DFT results

## LiPbP<sub>3</sub>O<sub>9</sub> (P-1)
r2SCAN shifted to the HSE06 gap + spin-orbit coupling results
threshold energy for direct absorption of 1 per micrometer: 5.72 eV
calculated absorption onset energy minus bandgap: 0.09 eV
threshold energy for direct absorption of 10 per micrometer: 5.86 eV
direct absorption coefficient at 589 nm: 0.00 per μm
ideal PCE at 0.5 μm absorber thickness (direct transitions only): 0.0 %

## CsMnZrF7 (Cmcm)
r2SCAN+U shifted to the HSE06 gap results
threshold energy for direct absorption of 1 per micrometer: 7.25 eV
calculated absorption onset energy minus bandgap: 1.20 eV
threshold energy for direct absorption of 10 per micrometer: 7.35 eV
direct absorption coefficient at 589 nm: 0.00 per μm
ideal PCE at 0.5 μm absorber thickness (direct transitions only): 0.0 %

## La<sub>2</sub>Ti<sub>3</sub>O<sub>9</sub> (P6<sub>3</sub>/m)
r2SCAN shifted to the HSE06 gap results
threshold energy for direct absorption of 1 per micrometer: 5.70 eV
calculated absorption onset energy minus bandgap: 0.16 eV
threshold energy for direct absorption of 10 per micrometer: 5.87 eV
direct absorption coefficient at 589 nm: 0.00 per μm
ideal PCE at 0.5 μm absorber thickness (direct transitions only): 0.0 %

## Sn<sub>3</sub>(PO<sub>4</sub>)F<sub>3</sub> (R3)
r2SCAN shifted to the HSE06 gap results
threshold energy for direct absorption of 1 per micrometer: 4.92 eV
calculated absorption onset energy minus bandgap: 0.04 eV
threshold energy for direct absorption of 10 per micrometer: 5.03 eV
direct absorption coefficient at 589 nm: 0.00 per μm
ideal PCE at 0.5 μm absorber thickness (direct transitions only): 0.0 %

## Na<sub>3</sub>Sm<sub>2</sub>YS<sub>6</sub> (C2/m)
r2SCAN shifted to the HSE06 gap results
remark: 4f levels left out
threshold energy for direct absorption of 1 per micrometer: 3.88 eV
calculated absorption onset energy minus bandgap: 0.72 eV
threshold energy for direct absorption of 10 per micrometer: 3.94 eV
direct absorption coefficient at 589 nm: 0.00 per μm
ideal PCE at 0.5 μm absorber thickness (direct transitions only): 0.2 %

## RbPbGaF<sub>6</sub> (P312)
r2SCAN shifted to the HSE06 gap results
threshold energy for direct absorption of 1 per micrometer: 6.10 eV
calculated absorption onset energy minus bandgap: 0.34 eV
threshold energy for direct absorption of 10 per micrometer: 6.17 eV
direct absorption coefficient at 589 nm: 0.00 per μm
ideal PCE at 0.5 μm absorber thickness (direct transitions only): 0.0 %

## BaNi(SeO<sub>3</sub>)<sub>2</sub> (Pnma)
r2SCAN+U shifted to the HSE06 gap results
threshold energy for direct absorption of 1 per micrometer: 5.28 eV
calculated absorption onset energy minus bandgap: 0.16 eV
threshold energy for direct absorption of 10 per micrometer: 5.66 eV
direct absorption coefficient at 589 nm: 0.00 per μm
ideal PCE at 0.5 μm absorber thickness (direct transitions only): 0.0 %

## Sn<sub>3</sub>SbF<sub>9</sub> (Pbcm)
r2SCAN shifted to the HSE06 gap results
threshold energy for direct absorption of 1 per micrometer: 4.92 eV
calculated absorption onset energy minus bandgap: 0.40 eV
threshold energy for direct absorption of 10 per micrometer: 5.03 eV
direct absorption coefficient at 589 nm: 0.00 per μm
ideal PCE at 0.5 μm absorber thickness (direct transitions only): 0.0 %

## CaLa2O4 (Pnma)
r2SCAN shifted to the HSE06 gap results
threshold energy for direct absorption of 1 per micrometer: 5.06 eV
calculated absorption onset energy minus bandgap: 0.54 eV
threshold energy for direct absorption of 10 per micrometer: 5.50 eV
direct absorption coefficient at 589 nm: 0.00 per μm
ideal PCE at 0.5 μm absorber thickness (direct transitions only): 0.0 %

## Rb<sub>6</sub>I<sub>5</sub>Br (C2/m)
r2SCAN shifted to the HSE06 gap + spin-orbit coupling results
threshold energy for direct absorption of 1 per micrometer: 4.71 eV
calculated absorption onset energy minus bandgap: 0.09 eV
threshold energy for direct absorption of 10 per micrometer: 5.61 eV
direct absorption coefficient at 589 nm: 0.00 per μm
ideal PCE at 0.5 μm absorber thickness (direct transitions only): 0.0 %

## Ba<sub>2</sub>SeS (I4<sub>1</sub>/amd)
r2SCAN+rVV10 shifted to the HSE06 gap results
threshold energy for direct absorption of 1 per micrometer: 3.06 eV
calculated absorption onset energy minus bandgap: 0.13 eV
threshold energy for direct absorption of 10 per micrometer: 3.38 eV
direct absorption coefficient at 589 nm: 0.00 per μm
ideal PCE at 0.5 μm absorber thickness (direct transitions only): 4.1 %

## CsTl2AgCl4 (Cmcm)
r2SCAN+rVV10 shifted to the HSE06 gap results
threshold energy for direct absorption of 1 per micrometer: 3.73 eV
calculated absorption onset energy minus bandgap: 0.05 eV
threshold energy for direct absorption of 10 per micrometer: 4.34 eV
direct absorption coefficient at 589 nm: 0.00 per μm
ideal PCE at 0.5 μm absorber thickness (direct transitions only): 0.4 %